Hf7N8 in P-1 was studied in r2SCAN+rVV10, where its net magnetic moment μ equals 0.00 μB/atom.
Within optB86b-vdW, HfTeSe in No. 156 is found to have a net magnetic moment μ of 0.00 μB/atom.
LiGaSnSe4 in I-4 was studied in r2SCAN+rVV10, where its net magnetic moment μ equals 0.00 μB/atom.
Within r2SCANh, Bi₃Ge₆MoO₁₈ in No. 143 (remark: the magnetic order is undecided) is found to have a net magnetic moment μ of 0.11 μB/atom.